Simulation summary

At the HISS level, Be on Al's site in alpha-Al2O3 in R-3c (net spin 2 μB at charge +1 and 1 μB at charge 0) (remark: this method missed its lab check) shows a charge-state transition level (+1/0) referenced to the VBM of 1.35 eV and a donor ionization energy (+1/0) of 8.10 eV.

At the HISS level, Ag on Mg's site in MgO in Fm-3m (net spin 2 μB at charge +1 and 1 μB at charge 0) (remark: this method missed its lab check) shows a charge-state transition level (+1/0) referenced to the VBM of 2.02 eV and a donor ionization energy (+1/0) of 5.79 eV.

According to DD-RSH-CAM + a hydrogenic model with r2SCAN's band mass, a Cu_{Pb} center in galena (PbS) (remark: spin-orbit coupling matters here, and is left out; less sure for a partly filled d or f shell; this method missed its lab check) has an acceptor ionization energy (0/-1) of 0.00 eV and a charge-state transition level (0/-1) under the CBM of 0.59 eV.

At the r²SCAN level, the Ge_{Si}–Na_{i} center in α-quartz SiO2 (total magnetization (μB): 1 for q = 0, 0 for q = -1, metastable minimum for q = 0) (remark: it has rearranged away from the named sites; one charge is never the lowest (negative U); this method missed its lab check) shows an acceptor ionization energy (0/-1) of 3.15 eV and a charge-state transition level (0/-1) under the CBM of 3.45 eV.

At the HSE06 level, interstitial Ta in Al2SbAs in P-4m2 (an ordered alloy) (remark: a lower state may be missing; spin-orbit coupling matters here, and is left out; less sure for a partly filled d or f shell; this method missed its lab check) shows a charge-state transition level (+2/+1) referenced to the VBM of 0.75 eV, a charge-state transition level (+2/+1) under the CBM of 0.59 eV, a charge-state transition level (+1/0) referenced to the VBM of 1.18 eV and a donor ionization energy (+1/0) of 0.16 eV.

According to r²SCAN, a Mg_{Ge} center in alpha-quartz GeO2 in #152 (magnetic moment 4 μB in charge state +2 and 3 μB in charge state +1, metastable configuration in charge states +2 and +1) (remark: the same atoms are lower as another defect; one charge would lose its carrier to a band; this method missed its lab check) has a charge-state transition level (+2/+1) referenced to the VBM of -0.40 eV and a charge-state transition level (+2/+1) under the CBM of 4.62 eV.

At the r²SCAN level, a Cl_{O} center in cuprite Cu2O (total magnetization (μB): 1 for q = 0, 0 for q = -1, metastable minimum for q = 0) (remark: it has rearranged away from the named sites; one charge is never the lowest (negative U); this method missed its lab check) shows an acceptor ionization energy (0/-1) of 0.31 eV and a charge-state transition level (0/-1) under the CBM of 0.48 eV.

According to rev-vdW-DF2, Ag on Mo's site in free-standing monolayer 2H-MoTe2 (remark: such values missed their lab check) has a charge-state transition level (-1/-2) referenced to the VBM of 1.31 eV, a charge-state transition level (-1/-2) under the CBM of -0.20 eV and an absolute (-1/-2) transition level (vacuum level = 0) of -3.77 eV.